Simulation summary

At the PBEsol, with HSE06's band energies level, cubic BSb (carriers: electrons) shows a valley factor for conduction electrons of 10.1. According to PBEsol, with HSE06's band energies, intermetallic LiNbCoGa [F$\bar{4}$3m, cubic] (carriers: electrons) has a valley factor for conduction electrons of 2.5.